Computed values

(100)-oriented Al2Hf surface (space group Fd-3m, #227) by r2SCAN => E_vac − E_F 3.84 eV
double perovskite OsBa2LiO6 by r2SCAN => formation enthalpy -2.25 eV/atom
Al2Mn3Ge (space group P4/mmm, #123) by r2SCAN => mean surface energy of the equilibrium morphology 1.227 J m⁻², flatness of the Wulff construction 1.06, elongation of the crystal's equilibrium form 1, equilibrium morphology sphericity 0.92, formation energy of a 5 nm nanoparticle -0.065 eV/atom
Ga2AgLu (space group Cmcm, #63) by r2SCAN => mass density 9.42 g/cm³, E_coh per atom 3.66 eV/atom, Fermi-level density of states 0.339 per eV per atom
BiLa3O6 (space group P21/m, #11) by r2SCAN => shear modulus G 39 GPa, tensile modulus 106 GPa
LiMg2Ag2 (space group I4/mmm) by r2SCAN => formation enthalpy -0.15 eV/atom
Hf5TaC4 (space group C2/m) by LDA => shear modulus G 104 GPa, tensile modulus 267 GPa
2H-vanadium diselenide by r²SCAN+rVV10 => volume 20.5 Å³ per atom
(011)-oriented MoAl15Y16O48 surface (space group P-1, #2) by r2SCAN => surface formation energy 1.68 J m⁻²
K2Zn5As4 (space group Cmcm), (100) surface by RPBE (remark: relaxed again to a volume 9% larger than its try's) => hydrogen adsorption energy calculated with the RPBE functional 0.37 eV
aluminum sulfide (space group R-3c, #167) by the study of doping limits (r²SCAN, against HSE06's band edges) => E_C − E_F at the n-type doping limit 0.64 eV, E_pin(p-type) − E_VBM 0.50 eV, higher of the two doping limits, each measured into the gap from its band edge 0.64 eV
Ta2ZrN (space group P4/nmm, #129) by r2SCAN => bulk modulus 216 GPa
rock salt neodymium monoselenide by r²SCAN+rVV10 => shear modulus G 34 GPa, tensile modulus 90 GPa
(110)-oriented half-Heusler InLiGe surface by r²SCAN+rVV10 => E_vac − E_F 3.80 eV
(310)-oriented Ga8Ni4Ca surface (space group I4/mmm, #139), no spin by r2SCAN => surface formation energy 1.20 J m⁻²
Sn3Rb2O7 (space group Pnma, #62) by HSE06 => calculated VBM–CBM gap 3.41 eV
Bi2Ca3Ge3O12 (space group Ia-3d, #230) by HSE06 => formation enthalpy -2.04 eV/atom
HfPd (space group Cmcm) by r2SCAN => bulk modulus 159 GPa
(001)-oriented Ir7Nb5 surface (space group Pmm2, #25) by r2SCAN => surface formation energy 2.52 J m⁻²
Cu2Pd6Mg (space group P42/mnm, #136) by r2SCAN => volume 14.3 Å³ per atom
(10-10)-oriented Tl2Pt3 surface (space group P63/mmc, #194) by r2SCAN => E_vac − E_F 4.30 eV
SnZr2Er (space group Cmcm, #63) by r2SCAN => formation enthalpy -0.36 eV/atom
vanadium monoselenide (space group Fm-3m, #225), no spin by r2SCAN => formation enthalpy -0.17 eV/atom
AuLiI4 (space group P21/c, #14) by HSE06 => calculated smallest valence-to-conduction band separation at the same k-point 1.33 eV
Al31GaSb16P16 (space group C2, #5) by HSEsol => formation enthalpy -0.45 eV/atom
tetragonal lithium indium oxide by derived from HSE06, and from the study of doping limits (r²SCAN, against HSE06's band edges) => Fermi energy range ΔE_F between the two doping limits 2.14 eV
(210)-oriented ZrLa2O5 surface (space group Pnma, #62) by HSE06, as a correction to r²SCAN+rVV10 => ionisation energy calculated with HSE06 6.79 eV, electron affinity χ of the lowest-energy surface calculated with HSE06 1.21 eV
(100)-oriented BiLiNa surface (space group Pmmn, #59) by r²SCAN+rVV10 => E_vac − E_F 3.44 eV
ordered ZnSiSb0.5As1.5 (space group C2, #5), start: r²SCAN by GW (G0W0@r²SCAN) => calculated VBM–CBM gap 1.50 eV
(20-1)-oriented Ta16MgSr7O48 surface (space group Cm, #8) by r2SCAN => surface formation energy 1.06 J m⁻²
TaNdRa2O6 (space group Fm-3m, #225) by r2SCAN (remark: 4f moments left out) => magnetic moment 0.00 μB/atom
ZnSr2AsN (space group P21/m, #11) by the study of doping limits (r²SCAN+rVV10, against HSE06's band edges) => E_C − E_F at the n-type doping limit -0.09 eV, E_pin(p-type) − E_VBM -0.20 eV, higher of the two doping limits, each measured into the gap from its band edge -0.09 eV